With PBEsol + Boltzmann transport with a constant mean free path, we obtain for CaLiSn [P-6m2] (r2SCAN-relaxed structure) (remark: not checked against measurements) a transverse orbital magnetoresistance Δρ/ρ at Bλ = 100 T nm (averaged over three axes) of 1.2 %, a transverse orbital magnetoresistance Δρ/ρ at Bλ = 1000 T nm (averaged over three axes) of 33 %, a longitudinal orbital MR ratio [ρ(B) − ρ(0)]/ρ(0) at Bℓ = 100 T nm, three-axis mean of 0.19 % and a longitudinal orbital MR ratio [ρ(B) − ρ(0)]/ρ(0) at Bℓ = 1000 T nm, three-axis mean of 2.0 %.

With r2SCAN+rVV10, we obtain for β-Si3N4(10-10) with 3.0 HF/nm² adsorbed on the bare surface (1.32 nm² surface cell) (remark: a rebuilt layer, which a real surface needn't reach; from a provisional projection) a mean ICOHP of the intact Si–N back bonds before modification, for surface Si bonded to 1 F of the added atoms of -9.27 eV and an avg. ICOHP (Si–N back bonds, intact), after modification, surface Si bound to 1 added F of -8.34 eV.

With transition-state theory on ωB97M-V//r2SCAN+rVV10, we obtain for SnCl4 adsorbed on amorphous SiO2 with 4.1 OH per nm² (1.45 nm² cell) (remark: not checked against measurements; one patch of a glass that a learned potential made; the slab has a lower form) a molecular desorption activation energy from the local Arrhenius slope at 250 °C of 0.63 eV, a log10(k_des/s⁻¹) for molecular desorption at 150 °C of 8.7, a log10(k_des/s⁻¹) for molecular desorption at 250 °C of 10.1, a log10(k_des/s⁻¹) for molecular desorption at 350 °C of 11.1 and a log10(k_des/s⁻¹) for molecular desorption at 450 °C of 11.8.

Calculations on H in an interstitial position neighboring a substitutional C impurity at the N site in cubic BN (most stable configuration of each charge state) with DD-r2SCAN (remark: the pair may not be bound; not checked against measurements) yield an E(0/2-) - E_VBM of 5.89 eV, a pressure coefficient of the (0/-2) transition level relative to the valence band maximum of 11 meV/GPa and a linear pressure coefficient of E_CBM − ε(0/-2) of -7 meV/GPa.

With one-shot HSE06 on r2SCAN+rVV10 orbitals and geometries, we obtain for a freestanding (-111)-oriented monoclinic HfO2 (P21/c) thin film with a thickness of 5 cation layers (1x2 slab supercell without adsorbates) (remark: not checked against measurements) a surface energy σ (mean of both faces) of 1.13 J/m^2 and an excess energy over the monoclinic bulk crystal (space group P21/c) of 306.5 meV per cation.

Calculations on the reaction Rh(CO)3(NO)(g) + e⁻ → Rh(CO)2(NO)⁺(g) + CO(g) + 2e⁻ with r2SCAN-D4//ωB97X-D3(BJ) (remark: not checked against measurements; the double hybrid and the other functionals disagree) yield a thermochemical reaction threshold ΔE(0 K) of 9.64 eV.

With transition-state theory on r2SCAN+rVV10, we obtain for the reaction Si-N + H2O → Si-OH + H-N of one molecule with one Si-N bond in amorphous Hf2Si2O5N2 network (one representative bond, length 1.7 Å, reacting Si center with 2 O and 2 N neighbors, departing N with 3 Si at 122° and 123° relative to the bond) (remark: not checked against measurements; a learned potential made the glass; other bonds change too; the search is unsure in glasses with a metal; the highest of 2 saddles; includes the molecule's move from another atom, where it may react more easily; rough, as the saddle's unstable mode wasn't resolved; the attacked bond doesn't fully break; a higher saddle may lie on the way; no tunnelling or back reaction) a log10 of the first-order rate constant in s⁻¹ at 400 °C for a molecule adjacent to the bond of -7.8 and a log10 of the first-order rate constant in s⁻¹ at 900 °C for a molecule adjacent to the bond of 1.0.

With HSE06 ΔSCF on r2SCAN+rVV10 geometries, we obtain for an N atom (bonded to 2 H and C, and to Zn of the surface; donating 2 H bonds to O) of intact adsorbed aniline on hydroxylated wurtzite ZnO(0001), with 5.6 bridging OH per nm² (coverage 0.92 per nm²) (remark: not checked against measurements; the slab has an unscreened polarization field; a bond of the surface opens) a N 1s photoemission binding-energy shift ΔEb from the N site bonded to 2 H and C in an isolated aniline molecule of -2.12 eV.